{"compound": "CuMoO4-III", "space_group": "P-1, #2", "method": "HISS", "remark": "not the ground state; doubtful", "calculated band-gap energy [eV]": 3.60}
{"compound": "tetragonal Mg4CuGa", "space_group": "I422, #97", "system": "8 GPa", "method": "HSE06", "calculated band-gap energy [eV]": 0.00}
{"compound": "monoclinic Al7P6Sb", "space_group": "Cm, #8", "method": "DSH", "calculated band-gap energy [eV]": 1.36}
{"compound": "α-tetrathiafulvalene (C6H4S4)", "system": "8 GPa", "method": "DD-r2SCANH", "calculated band-gap energy [eV]": 1.86}